formula & symmetry & system & method & remark & near-Fermi-level density of states (DOS, window half-width ≈ 0.4 eV) [states/eV per atom] \\
\hline
CrMo2N4Ru & No. 156 & - & PBEsol & - & 0.626 \\
AlAs2B6P5 & No. 8 & neutral missing As atom (v_As) (next to 1 B), 42-atom simulation cell & r²SCAN-L & doubtful: the average over energy may be far from the value at the Fermi level itself, and can even change the other way & 0.073 \\